At the HSE level, Ba4Nb2WO12 [R3m] shows a N$_{v}$*K* (electrons, HSE06) of 1.1, a HSE06 electron effective mass along the lightest direction of 0.93 m0, an effective mass m* of electrons along the axis of largest mass from the HSE06 hybrid functional of 6.86 m0, a min[E$_{CB2}$(k) − E$_{CB1}$(k)] for k near the CBM (HSE06) of 0.12 eV, an assured electron complexity factor (HSE06) of 1.1 and an assured electron DOS mass m$_{de}$ calculated with the HSE06 hybrid functional of 1.42 m0.
According to r²SCAN, KSrBi2O6 [I-42m] has a bulk modulus B$_{0}$ of 118 GPa.